DFT results

Calculations on the B_i-H_i defect pair in copper (space group No. 225) (108-site supercell, B–H distance 4.37 Å, no shared host neighbors, B coordinated by 6 Cu and H by 6 Cu) with DFT (r2SCAN) yield a change in relaxation volume upon pair formation of 0.2 Å3, a max. displacement of a matrix atom of 0.16 Å, a net Bader charge of boron of -0.25 e, a closest B-Cu contact of 1.94 Å, a net Bader charge of hydrogen of -0.28 e and a closest H-Cu contact of 1.82 Å.